Within r2SCAN meta-GGA, Fe substituting for Ga (3-fold site) in Sr6Ga5N [R-3c] (1 in 10) is found to have a D(E) averaged from about 0.4 eV below to about 0.4 eV above E_F of 0.366 states/eV per atom, a spin polarization ratio near the Fermi energy of -26.63 %, a total spin magnetic moment of the cell of 1.166 Bohr magnetons and a largest local spin magnetic moment μ_spin of 3.021 Bohr magnetons.